Simulation summary

1. free pair of neutral cesium and platinum atoms, lowest electronic state found, classical scattering by the repulsive part of the potential, by centre-of-mass energy: scalar-relativistic MP2 (remark: not checked against measurements) transport cross section at 100 eV 5.73 Å², transport cross section at 300 eV 3.87 Å²
2. free pair of neutral yttrium and barium atoms, lowest electronic state found, classical scattering by the repulsive part of the potential, by centre-of-mass energy: scalar-relativistic PBE0 (remark: not checked against measurements) transport cross section at 100 eV 5.93 Å², transport cross section at 300 eV 3.63 Å², transport cross section at 1000 eV 1.92 Å², transport cross section at 3000 eV 1.03 Å²
3. free pair of neutral molybdenum and osmium atoms, lowest electronic state found, classical scattering by the repulsive part of the potential, by centre-of-mass energy: scalar-relativistic LDA (remark: not checked against measurements) transport cross section at 100 eV 4.67 Å², transport cross section at 300 eV 3.23 Å², transport cross section at 1000 eV 1.94 Å², transport cross section at 3000 eV 1.09 Å²
4. free pair of neutral neon and manganese atoms, lowest electronic state found, classical scattering by the repulsive part of the potential, by centre-of-mass energy: scalar-relativistic r2SCAN (remark: not checked against measurements) transport cross section at 100 eV 2.58 Å², transport cross section at 300 eV 1.38 Å², transport cross section at 1000 eV 0.657 Å², transport cross section at 3000 eV 0.296 Å²
5. free pair of neutral boron and magnesium atoms, lowest electronic state found, classical scattering by the repulsive part of the potential, by centre-of-mass energy: scalar-relativistic MP2 (remark: not checked against measurements) transport cross section at 100 eV 1.59 Å², transport cross section at 300 eV 0.769 Å², transport cross section at 1000 eV 0.298 Å², transport cross section at 3000 eV 0.0964 Å²
6. free pair of neutral niobium and lutetium atoms, lowest electronic state found, classical scattering by the repulsive part of the potential, by centre-of-mass energy: scalar-relativistic r2SCAN (remark: not checked against measurements) transport cross section at 100 eV 4.76 Å², transport cross section at 300 eV 3.15 Å², transport cross section at 1000 eV 1.84 Å², transport cross section at 3000 eV 1.03 Å²
7. an isolated pair of neutral Si and Os atoms, lowest electronic state found, classical scattering by the repulsive part of the potential, by centre-of-mass energy: scalar-relativistic Hartree-Fock (remark: not checked against measurements) transport cross section at 100 eV 3.97 Å², transport cross section at 300 eV 2.45 Å², transport cross section at 1000 eV 1.28 Å², transport cross section at 3000 eV 0.650 Å²
8. free pair of neutral oxygen and mercury atoms, lowest electronic state found, classical scattering by the repulsive part of the potential, by centre-of-mass energy: scalar-relativistic CCSD(T) (remark: not checked against measurements) transport cross section at 100 eV 3.13 Å², transport cross section at 300 eV 1.91 Å², transport cross section at 1000 eV 0.992 Å², transport cross section at 3000 eV 0.480 Å²
9. free pair of neutral boron and iridium atoms, lowest electronic state found, classical scattering by the repulsive part of the potential, by centre-of-mass energy: scalar-relativistic Hartree-Fock (remark: not checked against measurements) transport cross section at 100 eV 2.53 Å², transport cross section at 300 eV 1.50 Å², transport cross section at 1000 eV 0.731 Å², transport cross section at 3000 eV 0.334 Å²
10. free pair of neutral hydrogen and platinum atoms, lowest electronic state found, classical scattering by the repulsive part of the potential, by centre-of-mass energy: scalar-relativistic ωB97M-V (remark: not checked against measurements) transport cross section at 100 eV 1.16 Å², transport cross section at 300 eV 0.593 Å², transport cross section at 1000 eV 0.233 Å², transport cross section at 3000 eV 0.0860 Å²
11. free pair of neutral aluminum and bromine atoms, lowest electronic state found, classical scattering by the repulsive part of the potential, by centre-of-mass energy: scalar-relativistic PBE0 (remark: not checked against measurements) transport cross section at 100 eV 3.51 Å², transport cross section at 300 eV 1.96 Å², transport cross section at 1000 eV 0.976 Å², transport cross section at 3000 eV 0.446 Å²
12. free pair of neutral copper and iridium atoms, lowest electronic state found, classical scattering by the repulsive part of the potential, by centre-of-mass energy: scalar-relativistic PBE0 (remark: not checked against measurements) transport cross section at 100 eV 4.26 Å², transport cross section at 300 eV 2.78 Å², transport cross section at 1000 eV 1.61 Å², transport cross section at 3000 eV 0.915 Å²
13. free pair of neutral iodine and xenon atoms, lowest electronic state found, classical scattering by the repulsive part of the potential, by centre-of-mass energy: scalar-relativistic ωB97M-V (remark: not checked against measurements) transport cross section at 100 eV 6.64 Å², transport cross section at 300 eV 4.04 Å², transport cross section at 1000 eV 2.20 Å², transport cross section at 3000 eV 1.16 Å²
14. free pair of neutral silicon and tellurium atoms, lowest electronic state found, classical scattering by the repulsive part of the potential, by centre-of-mass energy: scalar-relativistic r2SCAN (remark: not checked against measurements) transport cross section at 100 eV 4.16 Å², transport cross section at 300 eV 2.45 Å², transport cross section at 1000 eV 1.26 Å², transport cross section at 3000 eV 0.597 Å²
15. free pair of neutral titanium and gallium atoms, lowest electronic state found, classical scattering by the repulsive part of the potential, by centre-of-mass energy: scalar-relativistic r2SCAN (remark: not checked against measurements) transport cross section at 100 eV 3.60 Å², transport cross section at 300 eV 2.14 Å², transport cross section at 1000 eV 1.08 Å², transport cross section at 3000 eV 0.555 Å²
16. free pair of neutral phosphorus and hafnium atoms, lowest electronic state found, classical scattering by the repulsive part of the potential, by centre-of-mass energy: scalar-relativistic LDA (remark: not checked against measurements) transport cross section at 100 eV 3.91 Å², transport cross section at 300 eV 2.42 Å², transport cross section at 1000 eV 1.26 Å², transport cross section at 3000 eV 0.649 Å²